Calculated properties

We ran r2SCAN+rVV10 on a C atom (bonded to 2 H, N and C) of intact adsorbed BuNH2 on hydroxylated (-111) surface of monoclinic HfO2 with 2.3 terminal and 2.3 bridging OH groups per nm² (coverage 0.76 per nm²) and found that its shortest C-H bond distance is 1.09 Å, its longest C-H bond distance is 1.10 Å, its bond distance R(C–N) is 1.48 Å, its length of the C–C bond is 1.52 Å and its z − z(top heavy atom of the adsorbate-free surface) is 1.5 Å.

We ran scalar-relativistic ωB97M-V on an isolated pair of neutral Te and Os atoms (lowest electronic state found, classical scattering by the repulsive part of the potential, by centre-of-mass energy) (remark: not checked against measurements) and found that its momentum-transfer cross section at 100 eV is 5.71 Å², its momentum-transfer cross section at 300 eV is 3.76 Å², its momentum-transfer cross section at 1000 eV is 2.16 Å² and its momentum-transfer cross section at 3000 eV is 1.22 Å².

When an O atom (neighbours Ga at 1.83 Å (which has 4 O), Zn at 1.98 Å (4 O), Zn at 2.10 Å (4 O), In at 2.23 Å (6 O)) in amorphous InGaZnO4 (defect-free, quenched sample 8, 1 eV broadening, energy scale calibrated to ZnO's measured peak) is calculated with LAK with a full core hole on r2SCAN geometries (remark: not checked against measurements; a learned potential made the glass), the σ_peak (O K-edge absorption, 1st of 3 peaks) is 0.87 Mb, the O K-edge XANES peak height (absolute cross section, 2nd of 3 peaks) is 1.04 Mb and the absolute height of the 3rd of 3 oxygen K-edge absorption peaks is 0.42 Mb.

We ran r²SCAN on Ca on Ir's site at the coherent twin boundary on (111) in Ir in Fm-3m (remark: this method missed its lab check; the reference site may not be converged) and found that its Δγ per 1% of sites (dilute random solution estimate) is -9.6 mJ/m².

We ran r2SCAN+rVV10 on AlMe3 adsorbed on α-cristobalite SiO2(101) with 4.9 Cl per nm² (coverage 0.61 per nm², intact) (remark: at best metastable, as a reacted form is lower in r2SCAN+rVV10) and found that its deformation energy of the surface is 0.05 eV, its adsorbate deformation energy is 0.02 eV, its interaction energy between the deformed adsorbate and the deformed surface is -0.48 eV and its non-local dispersion part of the adsorption energy is -0.29 eV.

We ran PBEsol on r2SCAN geometries on Ga interstitial in a-SiO2 (charge 0, mean over cells' lowest sites) (remark: not checked against measurements; a learned potential made the glass) and found that its solution energy referenced to bulk Ga is 2.66 eV and its solution energy referenced to the isolated Ga atom is -0.40 eV.

When a vacant oxygen site (Va_O) in bixbyite yttrium oxide (charge -1, spin 1/2, about C1 symmetry, nucleus: Y with 5 O at 2.28 to 2.30 Å, 4.0 Å from the atom with the most spin) is calculated with DD-PBE0 on HSE06 geometries, the spin-up minus spin-down electron count in the atom's Voronoi cell is 0.116 electrons.

When a titanium-for-silicon substitution (Ti_Si) in 4H-silicon carbide (4H polytype, quasi-cubic (k) Si site, neutral) is calculated with r2SCAN + T-matrix (remark: not checked against measurements), the phonon-scattering resonance frequency f_res is 6.1 THz.